Simulation summary

formula & case & functional & remark & ¹⁷O NMR quadrupolar coupling parameter C_Q [MHz] \\
\hline
reduced-density amorphous InGaZnO4 (ρ = 5.24 g cm⁻³) & O atom (bonded to 1 Ga and 2 Zn; 3.60 Å from the defect) at an O vacancy holding one H (charge -1; as H on metal; the missing O was bonded to 2 In and 2 Zn; nearest metals In at 1.5 Å, In at 2.1 Å, Zn at 2.5 Å, Zn at 2.6 Å and Ga at 3.9 Å) & LAK on r2SCAN geometries & such values missed their lab check; a learned potential made the glass; metals trap two of the electrons, and in HSE06 such forms are almost never as stable as charge +1 & 4.66 \\